CCSD(T)//ωB97X-D3(BJ) predicts that the ionizing electron–SeO$_{2}$(OH)$_{2}$ collision in the gas phase that yields the SeO$_{2}$(OH) cation, a neutral OH fragment and 2 free electrons (remark: not checked against measurements) has a thermochemical threshold energy at 0 K of 13.15 eV.
B2GP-PLYP-D3(BJ)//ωB97X-D3(BJ) gives the gas-phase dissociative electron attachment e⁻ + Sn(OH)(dmamp) → Sn(OH) + dmamp⁻ (dmamp: 1-dimethylamino-2-methyl-2-propoxo) (remark: not checked against measurements) a thermochemical threshold energy at 0 K of 2.39 eV.
B2GP-PLYP-D3(BJ)//ωB97X-D3(BJ) predicts that CF$_{3}$⁻ formation from gaseous AsH(CF$_{3}$) by electron-induced ion-pair dissociation, leaving AsH⁺ (remark: not checked against measurements) has a thermochemical threshold energy at 0 K of 10.27 eV.
PBE0-D3(BJ)//ωB97X-D3(BJ) predicts that the gas-phase dissociative electron attachment e⁻ + SbH2Ph → SbH2 + Ph⁻ (remark: not checked against measurements) has a thermochemical threshold energy at 0 K of 1.83 eV.
CCSD(T)//ωB97X-D3(BJ) gives the gas-phase dissociative ionization e⁻ + Si(NH2)(OMe) → Si(NH2) + OCH3⁺ (rearranged) + 2 e⁻ (remark: not checked against measurements) a thermochemical threshold energy at 0 K of 11.79 eV.
CCSD(T)//ωB97X-D3(BJ) gives the reaction PtCl3(g) + e⁻ → PtCl2⁻(g) + Cl(g) (remark: not checked against measurements) a thermochemical threshold energy at 0 K of -1.79 eV.
CCSD(T)//ωB97X-D3(BJ) predicts that the gas-phase dissociative electron attachment e⁻ + Si(OtBu) → Si⁻ + OtBu (remark: not checked against measurements) has a thermochemical threshold energy at 0 K of 3.22 eV.
ωB97M-V//ωB97X-D3(BJ) gives fragmentation of vapor-phase Zr(SiCl$_{3}$)Cl$_{3}$ on electron capture into a structurally rearranged Zr(SiCl$_{3}$)Cl$_{2}$⁻ ion and a neutral chlorine atom (remark: not checked against measurements) a thermochemical threshold energy at 0 K of 0.84 eV.
PBE0-D3(BJ)//ωB97X-D3(BJ) predicts that the gas-phase ion-pair formation e⁻ + MoCl(NCMe) → Mo(NCMe)⁺ (rearranged) + Cl⁻ + e⁻ (NCMe: acetonitrile) (remark: not checked against measurements; a ground state's spin is unsure) has a thermochemical threshold energy at 0 K of 6.63 eV.
PBE0-D3(BJ)//ωB97X-D3(BJ) predicts that the gas-phase dissociative ionization e⁻ + PMe2Ph → PMe2⁺ + Ph + 2 e⁻ (remark: not checked against measurements) has a thermochemical threshold energy at 0 K of 11.44 eV.
B2GP-PLYP-D3(BJ)//ωB97X-D3(BJ) gives the gas-phase dissociative electron attachment e⁻ + TaCl5(NCMe) → TaCl4(NCMe)⁻ + Cl (NCMe: acetonitrile) (remark: not checked against measurements) a thermochemical threshold energy at 0 K of 2.15 eV.
B2GP-PLYP-D3(BJ)//ωB97X-D3(BJ) predicts that the gas-phase dissociative ionization e⁻ + GeCl3(acac) → GeCl2(acac) + Cl⁺ + 2 e⁻ (acac: acetylacetonato) (remark: not checked against measurements) has a thermochemical threshold energy at 0 K of 16.32 eV.
ωB97M-V//ωB97X-D3(BJ) gives the gas-phase dissociative ionization e⁻ + InMe(PH3) → InMe + PH3⁺ + 2 e⁻ (remark: not checked against measurements) a thermochemical threshold energy at 0 K of 9.97 eV.
ωB97M-V//ωB97X-D3(BJ) predicts that the electron-induced dipolar dissociation of gaseous ZrCl$_{3}$(NC$_{4}$H$_{8}$) into Cl⁻ and ZrCl$_{2}$(NC$_{4}$H$_{8}$)⁺ (ligand: pyrrolidino) (remark: not checked against measurements) has a thermochemical threshold energy at 0 K of 8.12 eV.
CCSD(T)//ωB97X-D3(BJ) gives the AsH + H⁻ channel of DEA to gaseous AsH$_{2}$ (remark: not checked against measurements) a thermochemical threshold energy at 0 K of 2.17 eV.
CCSD(T)//ωB97X-D3(BJ) predicts that the CF$_{2}$ + O⁻ channel of DEA to gaseous COF$_{2}$ (remark: not checked against measurements) has a thermochemical threshold energy at 0 K of 5.30 eV.
ωB97M-V//ωB97X-D3(BJ) predicts that the gas-phase dissociative ionization e⁻ + Sn(OH)4 → Sn(OH)3⁺ + OH + 2 e⁻ (remark: not checked against measurements) has a thermochemical threshold energy at 0 K of 11.81 eV.
PBE0-D3(BJ)//ωB97X-D3(BJ) predicts that the gas-phase ion-pair formation e⁻ + MoCl5(NCO) → MoCl4(NCO)⁺ + Cl⁻ + e⁻ (remark: not checked against measurements) has a thermochemical threshold energy at 0 K of 6.74 eV.
r2SCAN-D4//ωB97X-D3(BJ) predicts that the gas-phase dissociative ionization e⁻ + NiCp(allyl) → NiCp + allyl⁺ + 2 e⁻ (remark: not checked against measurements) has a thermochemical threshold energy at 0 K of 11.80 eV.
r2SCAN-D4//ωB97X-D3(BJ) gives the gas-phase dissociative electron attachment e⁻ + Mo(C2H4)(CO) → Mo(CO)⁻ + C2H4 (remark: not checked against measurements; a ground state's spin is unsure) a thermochemical threshold energy at 0 K of 0.95 eV.
CCSD(T)//ωB97X-D3(BJ) predicts that the gas-phase dissociative ionization e⁻ + SiCl2(NEtMe) → SiCl2⁺ + NEtMe + 2 e⁻ (remark: not checked against measurements) has a thermochemical threshold energy at 0 K of 11.90 eV.
ωB97M-V//ωB97X-D3(BJ) gives dissociative electron attachment to gas-phase W(CO)(N$_{2}$) producing W(N$_{2}$)⁻ and CO (remark: not checked against measurements; a ground state's spin is unsure; spin-contaminated) a thermochemical threshold energy at 0 K of 0.18 eV.
ωB97M-V//ωB97X-D3(BJ) gives the reaction SiH$_{2}$BrI(g) + e⁻ → SiHBrI⁻(g) + H(g) (remark: not checked against measurements) a thermochemical threshold energy at 0 K of 0.99 eV.
ωB97M-V//ωB97X-D3(BJ) predicts that the gas-phase dissociative ionization e⁻ + NHiPr → MeCH=NH⁺ + CH3 + 2 e⁻ (parent molecule: isopropylaminyl radical) (remark: not checked against measurements) has a thermochemical threshold energy at 0 K of 10.09 eV.